Relaxed structures from a DFT study of the reaction O-H* + O-Ti(OH)3* → (O)2Ti(OH)2* + H2O (condensation; following O-H* + TiCl4 → O-TiCl3* + HCl and then O-TiCl3* + H2O → O-TiCl2(OH)* + HCl and then O-TiCl2(OH)* + H2O → O-TiCl(OH)2* + HCl and then O-TiCl(OH)2* + H2O → O-Ti(OH)3* + HCl; the grafted Ti is bonded to two O of the surface) on hydroxylated anatase TiO2(001), with 4.7 terminal OH per nm²

They can include metastable forms and reference structures, such as a clean host or a free molecule. Learned potentials proposed many of the starting structures, and made any amorphous part.

A slab (H14O81Ti37), relaxed in r2SCAN+rVV10 with the first 63 atoms held:
132
Lattice="11.3252 0 0 0 11.3252 0 0 0 27.5" pbc="T T F"
H 8.209 0.358 6
H 1.219 0.565 6.51
H 5.074 3.081 6.616
O 7.602 0.597 6.709
H 11.316 2.146 6.725
O 0.296 0.587 6.818
O 3.492 0.589 6.821
H 3.692 1.567 6.768
H 7.426 2.144 6.76
O 11.254 3.138 6.788
O 4.137 3.077 6.883
O 7.269 3.125 6.881
O 0.017 5.879 7.621
O 3.733 5.895 7.627
O 7.56 5.909 7.598
O 11.28 9.149 7.622
O 3.805 9.166 7.598
O 7.571 9.197 7.658
Ti 11.31 4.165 8.206
Ti 3.755 10.856 8.22
Ti 7.536 10.867 8.233
Ti 3.772 4.221 8.28
Ti 7.527 4.213 8.252
Ti 11.322 10.812 8.269
Ti -0.001 7.499 8.414
Ti 3.772 7.538 8.405
Ti 7.549 7.511 8.417
O 9.453 11.131 8.65
O 5.666 11.151 8.643
O 1.91 3.917 8.657
O 9.411 4.004 8.693
O 5.645 4.198 8.778
O 5.663 7.532 8.775
O 9.435 7.519 8.785
O 1.884 7.566 8.781
O 1.871 10.9 8.752
O 3.765 3.738 10.233
O 7.541 3.722 10.218
O 11.323 3.737 10.187
O 7.551 11.246 10.197
O 11.315 11.25 10.237
O 3.781 11.277 10.204
O 3.774 7.502 10.328
O 7.546 7.479 10.333
O 11.324 7.494 10.337
Ti 1.874 3.714 10.639
Ti 9.431 3.734 10.633
Ti 5.655 11.305 10.639
Ti 9.438 11.298 10.65
Ti 5.659 3.75 10.664
Ti 1.887 7.501 10.727
Ti 5.658 7.518 10.728
Ti 9.437 7.51 10.728
Ti 1.89 11.271 10.658
O 1.877 1.839 11.058
O 5.665 1.846 11.06
O 9.434 1.844 11.06
O 1.883 5.615 11.093
O 5.657 5.632 11.125
O 9.435 5.617 11.103
O 1.894 9.389 11.119
O 5.66 9.404 11.093
O 9.427 9.398 11.096
O 1.898 11.284 12.643
O 5.649 11.289 12.625
O 9.422 11.294 12.625
O 1.943 3.725 12.65
O 5.657 3.741 12.692
O 9.374 3.728 12.66
O 1.849 7.496 12.708
O 5.661 7.532 12.689
O 9.472 7.51 12.706
Ti 5.651 9.42 13.039
Ti 1.956 1.839 13.055
Ti 5.648 1.851 13.08
Ti 9.356 1.851 13.057
Ti 1.871 5.581 13.11
Ti 5.668 5.614 13.11
Ti 9.462 5.585 13.118
Ti 1.826 9.398 13.062
Ti 9.493 9.409 13.052
O 11.318 1.876 13.411
O 7.559 9.447 13.436
O 3.79 1.811 13.486
O 7.518 1.815 13.492
O 0.006 5.531 13.509
O 3.779 5.682 13.547
O 7.546 5.686 13.532
O 3.752 9.421 13.451
O 11.321 9.477 13.465
O 1.903 1.702 14.984
O 5.648 1.652 15.03
O 9.408 1.711 14.99
O 1.847 9.419 15.041
O 5.66 9.39 14.998
O 9.461 9.462 15.023
O 1.91 5.63 15.128
O 9.414 5.649 15.1
O 5.677 5.825 15.091
Ti 11.32 1.733 15.26
Ti 3.752 9.413 15.342
Ti 7.554 9.467 15.319
Ti 3.772 1.43 15.517
Ti 7.529 1.476 15.507
Ti 3.758 6.039 15.506
Ti 7.549 6.072 15.496
Ti 11.319 9.581 15.53
Ti 0.002 5.732 15.598
O 0 0.032 15.914
O 11.277 7.544 15.904
O 0.001 3.478 16.015
O 3.734 7.722 16.084
O 7.627 7.76 16.082
O 3.762 11.05 16.119
O 7.547 11.089 16.113
O 3.711 2.442 16.946
O 7.547 2.539 16.901
H 3.739 3.435 17.043
H 11.298 3.64 16.969
O 3.981 5.003 17.032
H 7.517 3.522 17.051
O 7.461 5.129 17.102
H 4.869 5.055 17.415
O 11.259 5.595 17.402
O 11.266 9.318 17.481
H 8.582 7.682 17.694
H 8.056 5.471 17.789
Ti 10.98 7.364 17.906
H 11.267 10.057 18.093
O 9.227 7.372 18.355
O 0.648 7.397 19.411
H 1.482 6.955 19.587

A slab (H12O80Ti37), relaxed in r2SCAN+rVV10 with the first 63 atoms held:
129
Lattice="11.3252 0 0 0 11.3252 0 0 0 27.5" pbc="T T F"
H 8.209 0.358 6
H 1.219 0.565 6.51
H 5.074 3.081 6.616
O 7.602 0.597 6.709
H 11.316 2.146 6.725
O 0.296 0.587 6.818
O 3.492 0.589 6.821
H 3.692 1.567 6.768
H 7.426 2.144 6.76
O 11.254 3.138 6.788
O 4.137 3.077 6.883
O 7.269 3.125 6.881
O 0.017 5.879 7.621
O 3.733 5.895 7.627
O 7.56 5.909 7.598
O 11.28 9.149 7.622
O 3.805 9.166 7.598
O 7.571 9.197 7.658
Ti 11.31 4.165 8.206
Ti 3.755 10.856 8.22
Ti 7.536 10.867 8.233
Ti 3.772 4.221 8.28
Ti 7.527 4.213 8.252
Ti 11.322 10.812 8.269
Ti -0.001 7.499 8.414
Ti 3.772 7.538 8.405
Ti 7.549 7.511 8.417
O 9.453 11.131 8.65
O 5.666 11.151 8.643
O 1.91 3.917 8.657
O 9.411 4.004 8.693
O 5.645 4.198 8.778
O 5.663 7.532 8.775
O 9.435 7.519 8.785
O 1.884 7.566 8.781
O 1.871 10.9 8.752
O 3.765 3.738 10.233
O 7.541 3.722 10.218
O 11.323 3.737 10.187
O 7.551 11.246 10.197
O 11.315 11.25 10.237
O 3.781 11.277 10.204
O 3.774 7.502 10.328
O 7.546 7.479 10.333
O 11.324 7.494 10.337
Ti 1.874 3.714 10.639
Ti 9.431 3.734 10.633
Ti 5.655 11.305 10.639
Ti 9.438 11.298 10.65
Ti 5.659 3.75 10.664
Ti 1.887 7.501 10.727
Ti 5.658 7.518 10.728
Ti 9.437 7.51 10.728
Ti 1.89 11.271 10.658
O 1.877 1.839 11.058
O 5.665 1.846 11.06
O 9.434 1.844 11.06
O 1.883 5.615 11.093
O 5.657 5.632 11.125
O 9.435 5.617 11.103
O 1.894 9.389 11.119
O 5.66 9.404 11.093
O 9.427 9.398 11.096
O 1.924 3.715 12.649
O 1.925 11.293 12.632
O 5.651 11.285 12.625
O 9.399 11.294 12.626
O 5.664 3.737 12.697
O 9.392 3.723 12.66
O 1.822 7.501 12.723
O 5.666 7.531 12.675
O 9.499 7.507 12.706
Ti 5.657 9.415 13.033
Ti 9.476 9.412 13.039
Ti 1.955 1.838 13.062
Ti 5.654 1.853 13.072
Ti 9.367 1.861 13.052
Ti 1.854 5.58 13.124
Ti 5.677 5.624 13.113
Ti 9.467 5.599 13.13
Ti 1.832 9.407 13.065
O 11.315 1.821 13.434
O 3.758 9.394 13.433
O 7.557 9.387 13.432
O 3.794 1.814 13.503
O 7.527 1.785 13.473
O 0.007 5.505 13.541
O 3.763 5.681 13.518
O 7.562 5.661 13.543
O 11.315 9.535 13.464
O 5.677 1.637 15.025
O 1.911 1.715 15.016
O 9.378 1.769 15.031
O 5.653 5.939 15.031
O 5.658 9.387 14.993
O 9.453 9.442 14.996
O 1.871 9.626 15.014
O 1.925 5.503 15.15
O 9.44 5.624 15.108
Ti 0.007 1.772 15.292
Ti 3.746 9.444 15.323
Ti 7.544 9.379 15.327
Ti 3.79 1.44 15.524
Ti 7.547 1.406 15.473
Ti 3.75 6.036 15.462
Ti 7.557 6.031 15.524
Ti 11.282 9.646 15.471
Ti 11.298 5.285 15.626
O 0.34 7.678 15.739
O 11.308 3.515 15.892
O 11.295 0.054 15.998
O 3.66 7.747 16.053
O 7.625 7.74 16.109
O 3.831 11.075 16.136
O 7.552 11.061 16.079
O 7.396 2.436 17.006
O 3.846 2.454 16.966
H 3.84 3.45 17.037
H 7.467 4.039 17.042
O 4.106 5.019 16.972
O 7.347 5.025 16.974
H 5.041 5.065 17.234
O 11.137 5.792 17.392
H 6.575 2.27 17.493
Ti 0.343 7.511 17.483
O 10.782 9.238 17.481
H 2.797 7.684 17.737
H 10.804 10.011 18.051
O 1.961 7.669 18.23

A slab (H12O80Ti37), relaxed in r2SCAN+rVV10 with the first 63 atoms held:
129
Lattice="11.3252 0 0 0 11.3252 0 0 0 27.5" pbc="T T F"
H 8.209 0.358 6
H 1.219 0.565 6.51
H 5.074 3.081 6.616
O 7.602 0.597 6.709
H 11.316 2.146 6.725
O 0.296 0.587 6.818
O 3.492 0.589 6.821
H 3.692 1.567 6.768
H 7.426 2.144 6.76
O 11.254 3.138 6.788
O 4.137 3.077 6.883
O 7.269 3.125 6.881
O 0.017 5.879 7.621
O 3.733 5.895 7.627
O 7.56 5.909 7.598
O 11.28 9.149 7.622
O 3.805 9.166 7.598
O 7.571 9.197 7.658
Ti 11.31 4.165 8.206
Ti 3.755 10.856 8.22
Ti 7.536 10.867 8.233
Ti 3.772 4.221 8.28
Ti 7.527 4.213 8.252
Ti 11.322 10.812 8.269
Ti -0.001 7.499 8.414
Ti 3.772 7.538 8.405
Ti 7.549 7.511 8.417
O 9.453 11.131 8.65
O 5.666 11.151 8.643
O 1.91 3.917 8.657
O 9.411 4.004 8.693
O 5.645 4.198 8.778
O 5.663 7.532 8.775
O 9.435 7.519 8.785
O 1.884 7.566 8.781
O 1.871 10.9 8.752
O 3.765 3.738 10.233
O 7.541 3.722 10.218
O 11.323 3.737 10.187
O 7.551 11.246 10.197
O 11.315 11.25 10.237
O 3.781 11.277 10.204
O 3.774 7.502 10.328
O 7.546 7.479 10.333
O 11.324 7.494 10.337
Ti 1.874 3.714 10.639
Ti 9.431 3.734 10.633
Ti 5.655 11.305 10.639
Ti 9.438 11.298 10.65
Ti 5.659 3.75 10.664
Ti 1.887 7.501 10.727
Ti 5.658 7.518 10.728
Ti 9.437 7.51 10.728
Ti 1.89 11.271 10.658
O 1.877 1.839 11.058
O 5.665 1.846 11.06
O 9.434 1.844 11.06
O 1.883 5.615 11.093
O 5.657 5.632 11.125
O 9.435 5.617 11.103
O 1.894 9.389 11.119
O 5.66 9.404 11.093
O 9.427 9.398 11.096
O 1.923 11.282 12.639
O 5.644 11.29 12.627
O 9.394 11.298 12.613
O 1.93 3.724 12.652
O 5.658 3.744 12.693
O 9.383 3.728 12.659
O 1.824 7.494 12.709
O 5.656 7.53 12.685
O 9.502 7.513 12.719
Ti 5.648 9.419 13.032
Ti 1.947 1.838 13.057
Ti 9.354 1.85 13.059
Ti 5.642 1.851 13.084
Ti 1.872 5.585 13.115
Ti 5.67 5.616 13.108
Ti 9.474 5.587 13.132
Ti 1.836 9.399 13.053
Ti 9.483 9.419 13.053
O 11.311 1.834 13.409
O 3.753 9.408 13.441
O 7.553 9.434 13.418
O 3.782 1.823 13.489
O 7.512 1.824 13.502
O 3.774 5.693 13.539
O 7.562 5.709 13.522
O 11.324 9.543 13.469
O 0.008 5.51 13.553
O 5.636 1.644 15.029
O 1.893 1.671 14.985
O 9.404 1.678 14.996
O 1.853 9.379 15.019
O 5.657 9.374 14.989
O 9.44 9.595 15.007
O 9.403 5.494 15.138
O 1.916 5.556 15.131
O 5.685 5.801 15.075
Ti 11.309 1.737 15.27
Ti 3.764 9.383 15.337
Ti 7.559 9.474 15.302
Ti 3.762 1.408 15.516
Ti 7.516 1.467 15.511
Ti 3.759 6 15.507
Ti 7.561 6.039 15.481
Ti 0.021 9.621 15.478
Ti 0.023 5.246 15.606
O 10.965 7.629 15.731
O 0.002 3.484 15.875
O 0.002 0.017 15.997
O 7.652 7.746 16.017
O 3.727 7.688 16.075
O 3.749 11.019 16.11
O 7.492 11.085 16.126
O 7.524 2.536 16.901
O 3.704 2.405 16.954
H 7.461 3.517 17.043
O 4.046 4.958 17.013
H 3.751 3.396 17.055
O 7.367 5.126 17.111
H 4.955 4.992 17.348
O 0.196 5.75 17.387
Ti 10.928 7.439 17.464
O 0.429 9.196 17.505
H 8.507 7.709 17.63
H 7.978 5.419 17.803
H 0.455 9.961 18.084
O 9.264 7.439 18.179

A slab (H12O80Ti37), relaxed in r2SCAN+rVV10 with the first 63 atoms held:
129
Lattice="11.3252 0 0 0 11.3252 0 0 0 27.5" pbc="T T F"
H 8.209 0.358 6
H 1.219 0.565 6.51
H 5.074 3.081 6.616
O 7.602 0.597 6.709
H 11.316 2.146 6.725
O 0.296 0.587 6.818
O 3.492 0.589 6.821
H 3.692 1.567 6.768
H 7.426 2.144 6.76
O 11.254 3.138 6.788
O 4.137 3.077 6.883
O 7.269 3.125 6.881
O 0.017 5.879 7.621
O 3.733 5.895 7.627
O 7.56 5.909 7.598
O 11.28 9.149 7.622
O 3.805 9.166 7.598
O 7.571 9.197 7.658
Ti 11.31 4.165 8.206
Ti 3.755 10.856 8.22
Ti 7.536 10.867 8.233
Ti 3.772 4.221 8.28
Ti 7.527 4.213 8.252
Ti 11.322 10.812 8.269
Ti -0.001 7.499 8.414
Ti 3.772 7.538 8.405
Ti 7.549 7.511 8.417
O 9.453 11.131 8.65
O 5.666 11.151 8.643
O 1.91 3.917 8.657
O 9.411 4.004 8.693
O 5.645 4.198 8.778
O 5.663 7.532 8.775
O 9.435 7.519 8.785
O 1.884 7.566 8.781
O 1.871 10.9 8.752
O 3.765 3.738 10.233
O 7.541 3.722 10.218
O 11.323 3.737 10.187
O 7.551 11.246 10.197
O 11.315 11.25 10.237
O 3.781 11.277 10.204
O 3.774 7.502 10.328
O 7.546 7.479 10.333
O 11.324 7.494 10.337
Ti 1.874 3.714 10.639
Ti 9.431 3.734 10.633
Ti 5.655 11.305 10.639
Ti 9.438 11.298 10.65
Ti 5.659 3.75 10.664
Ti 1.887 7.501 10.727
Ti 5.658 7.518 10.728
Ti 9.437 7.51 10.728
Ti 1.89 11.271 10.658
O 1.877 1.839 11.058
O 5.665 1.846 11.06
O 9.434 1.844 11.06
O 1.883 5.615 11.093
O 5.657 5.632 11.125
O 9.435 5.617 11.103
O 1.894 9.389 11.119
O 5.66 9.404 11.093
O 9.427 9.398 11.096
O 1.932 3.723 12.649
O 1.918 11.292 12.63
O 5.661 11.29 12.624
O 9.404 11.291 12.625
O 5.659 3.742 12.69
O 9.378 3.73 12.661
O 1.831 7.5 12.722
O 5.66 7.528 12.692
O 9.498 7.508 12.701
Ti 5.664 9.417 13.035
Ti 9.486 9.411 13.043
Ti 1.951 1.837 13.061
Ti 5.657 1.845 13.084
Ti 9.358 1.853 13.06
Ti 1.858 5.58 13.124
Ti 5.659 5.608 13.107
Ti 9.456 5.597 13.113
Ti 1.841 9.408 13.063
O 11.318 1.839 13.414
O 3.765 9.433 13.428
O 7.567 9.424 13.433
O 3.791 1.824 13.501
O 7.523 1.815 13.49
O 0 5.512 13.542
O 3.77 5.702 13.526
O 7.542 5.708 13.524
O 11.323 9.528 13.468
O 5.662 1.631 15.024
O 1.898 1.686 14.998
O 9.406 1.697 14.993
O 5.668 9.399 14.99
O 9.467 9.383 15.008
O 1.879 9.598 15.015
O 1.921 5.465 15.148
O 9.413 5.609 15.09
O 5.661 5.712 15.115
Ti 11.319 1.747 15.273
Ti 7.557 9.406 15.325
Ti 3.756 9.459 15.317
Ti 7.536 1.421 15.512
Ti 3.783 1.461 15.519
Ti 3.736 6.009 15.482
Ti 7.534 6.022 15.491
Ti 11.304 9.607 15.476
Ti 11.277 5.273 15.589
O 0.377 7.617 15.734
O 11.29 3.51 15.867
O 3.699 7.717 15.944
O 11.301 0.016 15.979
O 7.596 7.702 16.055
O 7.579 11.036 16.112
O 3.818 11.088 16.135
O 7.523 2.441 16.938
O 3.741 2.535 16.907
H 7.472 3.431 17.036
H 3.702 3.513 17.063
O 7.544 5.026 17.076
O 3.895 5.152 17.156
O 10.994 5.785 17.374
H 4.787 5.17 17.531
Ti 0.37 7.431 17.484
O 10.898 9.195 17.509
H 8.347 5.155 17.6
H 10.861 9.966 18.081
H 2.712 6.728 18.15
O 1.972 7.336 18.283

A slab (H12O80Ti37), relaxed in r2SCAN+rVV10 with the first 63 atoms held:
129
Lattice="11.3252 0 0 0 11.3252 0 0 0 27.5" pbc="T T F"
H 8.209 0.358 6
H 1.219 0.565 6.51
H 5.074 3.081 6.616
O 7.602 0.597 6.709
H 11.316 2.146 6.725
O 0.296 0.587 6.818
O 3.492 0.589 6.821
H 3.692 1.567 6.768
H 7.426 2.144 6.76
O 11.254 3.138 6.788
O 4.137 3.077 6.883
O 7.269 3.125 6.881
O 0.017 5.879 7.621
O 3.733 5.895 7.627
O 7.56 5.909 7.598
O 11.28 9.149 7.622
O 3.805 9.166 7.598
O 7.571 9.197 7.658
Ti 11.31 4.165 8.206
Ti 3.755 10.856 8.22
Ti 7.536 10.867 8.233
Ti 3.772 4.221 8.28
Ti 7.527 4.213 8.252
Ti 11.322 10.812 8.269
Ti -0.001 7.499 8.414
Ti 3.772 7.538 8.405
Ti 7.549 7.511 8.417
O 9.453 11.131 8.65
O 5.666 11.151 8.643
O 1.91 3.917 8.657
O 9.411 4.004 8.693
O 5.645 4.198 8.778
O 5.663 7.532 8.775
O 9.435 7.519 8.785
O 1.884 7.566 8.781
O 1.871 10.9 8.752
O 3.765 3.738 10.233
O 7.541 3.722 10.218
O 11.323 3.737 10.187
O 7.551 11.246 10.197
O 11.315 11.25 10.237
O 3.781 11.277 10.204
O 3.774 7.502 10.328
O 7.546 7.479 10.333
O 11.324 7.494 10.337
Ti 1.874 3.714 10.639
Ti 9.431 3.734 10.633
Ti 5.655 11.305 10.639
Ti 9.438 11.298 10.65
Ti 5.659 3.75 10.664
Ti 1.887 7.501 10.727
Ti 5.658 7.518 10.728
Ti 9.437 7.51 10.728
Ti 1.89 11.271 10.658
O 1.877 1.839 11.058
O 5.665 1.846 11.06
O 9.434 1.844 11.06
O 1.883 5.615 11.093
O 5.657 5.632 11.125
O 9.435 5.617 11.103
O 1.894 9.389 11.119
O 5.66 9.404 11.093
O 9.427 9.398 11.096
O 1.893 11.285 12.641
O 5.653 11.298 12.624
O 9.427 11.293 12.628
O 1.876 3.726 12.67
O 5.661 3.736 12.695
O 9.431 3.731 12.682
O 1.889 7.497 12.695
O 5.658 7.525 12.687
O 9.439 7.509 12.689
Ti 1.892 9.404 13.035
Ti 5.66 9.422 13.026
Ti 9.434 9.414 13.022
Ti 1.875 1.838 13.098
Ti 5.646 1.848 13.107
Ti 9.429 1.854 13.1
Ti 1.879 5.584 13.112
Ti 5.665 5.606 13.113
Ti 9.446 5.592 13.118
O 0 9.425 13.409
O 3.776 9.438 13.428
O 7.546 9.436 13.418
O 7.542 1.834 13.535
O 11.313 1.829 13.512
O 3.762 1.853 13.534
O 3.772 5.643 13.548
O 7.552 5.649 13.545
O 0.002 5.633 13.561
O 1.861 1.554 15.025
O 5.65 1.57 15.034
O 9.436 1.601 15.045
O 1.887 9.389 14.983
O 5.665 9.4 14.981
O 9.436 9.395 14.966
O 1.9 5.758 15.113
O 9.428 5.793 15.104
O 5.667 5.858 15.078
Ti 3.776 9.416 15.345
Ti 7.551 9.413 15.334
Ti 11.323 9.391 15.321
Ti 3.756 1.404 15.52
Ti 7.534 1.396 15.505
Ti 11.317 1.369 15.499
Ti 3.761 6.068 15.51
Ti 7.545 6.081 15.513
Ti -0.001 6.052 15.561
O 3.777 7.74 16.102
O 7.576 7.755 16.112
O 11.324 7.75 16.102
O 7.565 11.034 16.138
O 11.307 11.016 16.12
O 3.765 11.026 16.152
O 3.706 2.465 16.914
O 7.489 2.457 16.936
H 7.282 3.431 16.906
O 0.018 2.362 16.986
H 3.755 3.46 16.994
O 3.943 5.013 17.026
O 7.422 5.027 17.018
O 11.314 5.156 17.092
H 4.782 5.128 17.494
H 8.139 4.955 17.679
Ti 11.04 3.699 18.14
H 8.701 3.004 18.297
O 9.296 3.689 18.658
H 1.779 3.501 19.548
O 0.832 3.666 19.551

A slab (H12O80Ti37), relaxed in r2SCAN+rVV10 with the first 63 atoms held:
129
Lattice="11.3252 0 0 0 11.3252 0 0 0 27.5" pbc="T T F"
H 8.209 0.358 6
H 1.219 0.565 6.51
H 5.074 3.081 6.616
O 7.602 0.597 6.709
H 11.316 2.146 6.725
O 0.296 0.587 6.818
O 3.492 0.589 6.821
H 3.692 1.567 6.768
H 7.426 2.144 6.76
O 11.254 3.138 6.788
O 4.137 3.077 6.883
O 7.269 3.125 6.881
O 0.017 5.879 7.621
O 3.733 5.895 7.627
O 7.56 5.909 7.598
O 11.28 9.149 7.622
O 3.805 9.166 7.598
O 7.571 9.197 7.658
Ti 11.31 4.165 8.206
Ti 3.755 10.856 8.22
Ti 7.536 10.867 8.233
Ti 3.772 4.221 8.28
Ti 7.527 4.213 8.252
Ti 11.322 10.812 8.269
Ti -0.001 7.499 8.414
Ti 3.772 7.538 8.405
Ti 7.549 7.511 8.417
O 9.453 11.131 8.65
O 5.666 11.151 8.643
O 1.91 3.917 8.657
O 9.411 4.004 8.693
O 5.645 4.198 8.778
O 5.663 7.532 8.775
O 9.435 7.519 8.785
O 1.884 7.566 8.781
O 1.871 10.9 8.752
O 3.765 3.738 10.233
O 7.541 3.722 10.218
O 11.323 3.737 10.187
O 7.551 11.246 10.197
O 11.315 11.25 10.237
O 3.781 11.277 10.204
O 3.774 7.502 10.328
O 7.546 7.479 10.333
O 11.324 7.494 10.337
Ti 1.874 3.714 10.639
Ti 9.431 3.734 10.633
Ti 5.655 11.305 10.639
Ti 9.438 11.298 10.65
Ti 5.659 3.75 10.664
Ti 1.887 7.501 10.727
Ti 5.658 7.518 10.728
Ti 9.437 7.51 10.728
Ti 1.89 11.271 10.658
O 1.877 1.839 11.058
O 5.665 1.846 11.06
O 9.434 1.844 11.06
O 1.883 5.615 11.093
O 5.657 5.632 11.125
O 9.435 5.617 11.103
O 1.894 9.389 11.119
O 5.66 9.404 11.093
O 9.427 9.398 11.096
O 1.926 3.715 12.643
O 1.92 11.289 12.642
O 5.663 11.289 12.631
O 9.389 11.29 12.627
O 5.645 3.736 12.695
O 9.415 3.722 12.664
O 1.835 7.495 12.722
O 5.681 7.537 12.662
O 9.472 7.504 12.702
Ti 5.675 9.423 13.045
Ti 9.441 9.407 13.046
Ti 1.971 1.841 13.052
Ti 5.658 1.86 13.093
Ti 9.339 1.851 13.06
Ti 1.883 5.574 13.109
Ti 5.693 5.632 13.104
Ti 9.423 5.59 13.12
Ti 1.843 9.402 13.064
O 0.002 1.814 13.412
O 3.76 9.387 13.446
O 3.789 1.794 13.507
O 7.522 1.813 13.5
O 0.014 5.51 13.536
O 3.767 5.647 13.52
O 7.561 5.588 13.541
O 7.554 9.386 13.465
O 11.311 9.508 13.46
O 9.421 1.736 15.001
O 1.893 1.821 15.02
O 5.643 6.14 14.973
O 5.651 9.417 15.009
O 9.463 9.429 15.003
O 1.853 9.551 15.021
O 5.657 1.684 15.051
O 1.92 5.525 15.144
O 9.474 5.768 15.1
Ti 0.007 1.739 15.244
Ti 3.762 9.443 15.337
Ti 7.545 9.418 15.406
Ti 11.288 9.63 15.434
Ti 3.785 1.468 15.546
Ti 7.539 1.461 15.55
Ti 11.319 5.588 15.541
Ti 3.796 6.063 15.46
Ti 7.532 6.093 15.57
O 0.304 7.578 15.764
O 11.322 0.047 15.93
O 11.188 3.567 16.014
O 3.64 7.761 16.106
O 3.762 11.086 16.12
O 7.62 7.836 16.239
O 7.581 11.085 16.16
H 10.529 3.6 16.725
O 7.234 5.001 16.81
O 7.604 2.521 16.938
O 4.258 4.986 16.872
O 3.744 2.455 16.995
H 7.451 3.531 16.965
H 5.225 4.96 17.046
H 3.855 3.442 17.062
O 11.108 5.801 17.413
O 10.835 9.251 17.462
Ti 0.325 7.497 17.557
H 2.78 7.662 17.712
H 10.829 10.039 18.013
O 1.96 7.61 18.24
